When zinc blende Al0.75Sc0.25N with Ti on 12.5% of the cation sites and compensating vacancies on 4.17% of the cation sites (stress-free, one quasi-random Al28Sc12Ti6N48 cell) is calculated with r2SCAN meta-GGA (remark: not checked against measurements), the ΔE vs. wurtzite (B4) is 113.0 meV per formula unit.
When zb-AlN:Mg,Sn with Mg on 4.17% and Sn on 4.17% of cation sites (σ = 0, single SQS configuration, Al$_{44}$Mg$_{2}$Sn$_{2}$N$_{48}$) is calculated with r2SCAN meta-GGA (remark: not checked against measurements), the ΔE vs. wurtzite (B4) is 56.2 meV per formula unit.
When AlN in the flat-layer P6_3/mmc-type hexagonal structure (planarity imposed), 41.7% of cation sites occupied by In (σ = 0, single SQS configuration, Al$_{28}$In$_{20}$N$_{48}$) is calculated with DFT-LDA (remark: not checked against measurements), the ΔE vs. wurtzite (B4) is 329.7 meV per formula unit.
When GaN in the flat-layer P6_3/mmc-type hexagonal structure (planarity imposed), 8.33% of cation sites occupied by La (σ = 0, single SQS configuration, Ga$_{44}$La$_{4}$N$_{48}$) is calculated with r2SCAN+rVV10 (remark: not checked against measurements), the ΔE vs. wurtzite (B4) is 435.2 meV per formula unit.